Crystal, Space group, Case, Functional, Remark, Vertical emission energy if radiative (hole capture at charge -1) [eV], Vertical photoionization energy (hole release from charge 0) [eV]
monoclinic hafnium oxide, P21/c, "Ti-for-Hf substitution, μ_tot(q = 0) = 0 μB, μ_tot(q = -1) = 1 μB", HISS, the host also self-traps holes; such values missed their lab check, 2.80, 5.06